| crystal | space group | case | method | remark | result |
|---|---|---|---|---|---|
| MoReS6W | - | atomically thin sheet | PBE | - | work function φ 3.97 eV |
| Cu3InO2 | #166 | V_Cu[0], 24 atoms per supercell, pure elements as reference | MACE-MPA-0 (machine-learned potential) | - | defect formation enthalpy ΔH_f -0.17 eV |
| HfZrN2 | P-6m2 | (11-20) surface, 9.5 Å film | PBE | - | work function φ 3.81 eV |
| rock-salt TiN | Fm-3m | (001) surface, 19.1 Å film | PW91 | doubtful: it includes the strain energy of another functional's geometry | surface energy σ 1.27 J/m² |
| InAlPAs | R3m | (11-20) surface, 10.1 Å film | LDA | - | calculated band-gap energy 0.82 eV |
| PtS2 | #164 | atomically thin sheet, number of layers: 4 | PBE+D3(BJ) | - | cleavage energy 0.61 J/m² |
| HfO4Si | #31 | - | r2SCAN | - | calculated minimum vertical band gap 3.537 eV |
| CdInGaSe4 | I-4 | - | PBE | doubtful | average electronic part of the relative permittivity 7.634 |
| Pt2Rh | - | thin (0001)-oriented layer, ~14 Å slab cut parallel to the {111} planes of the cubic parent structure | PBE | - | unit cell dimension a 2.778 Å; ⟨d_NN⟩ 2.740 Å; out-of-plane distance between the outermost atoms 11.24 Å |
| GeS4Sn | #10 | atomically thin sheet, layer count 1 | PBE+D3(BJ) | - | ΔE_f -0.35 eV/atom |
| MgSe2Zn(11-20) surface | #156 | film thickness 4.1 Å | PET-OMAD-S (machine-learned potential) | - | surface energy σ 0.35 J/m² |
| HfTaCrN3 | Imm2 | (010) surface, 4.4 Å film | PET-OMat-S (machine-learned potential) | - | surface energy σ 1.31 J/m² |